titanium orthosilicate (Cmmm) was studied in DFT (LDA), where its formation energy equals -3.2 eV per atom.

Within optB88-vdW, TiReS2Se2 (R3m) is found to have a formation energy of -0.8 eV per atom.

HoFe4Ni5Si4 (I4/mcm) was studied in DFT-PBE, where its volume per atom equals 12 Å³/atom.

Within DFT-PBEsol, ScGa3Al2P6 (P3m1) is found to have a volume per atom of 21 Å³/atom.

Within DFT-PBE, IrPt3Si4 (Pm) (-1.2% biaxial strain in the (010) plane) is found to have a density of states within about 0.2 eV of the Fermi energy of 0.236 states/eV per atom, a strain energy E_s of 3.385 meV/atom and an avg. in-plane stress (+ = tension) of -2.970 GPa.

Within WC, a freestanding sheet of SnBiSbTe4 is found to have a valence band maximum below the vacuum level of 5.0 eV.

ordered Ge0.25Si0.75 (P2/m) was studied in optB88-vdW, where its calculated minimum direct band gap equals 0.653 eV.

Nb3W3C5 (Cm) (-0.8% biaxial strain in the (001) plane) was studied in DFT-r2SCAN, where its longest center-to-vertex distance in the Nb coordination polyhedron equals 2.267 Å and its ε_⊥ (normal to the (001) plane) equals 0.632 %.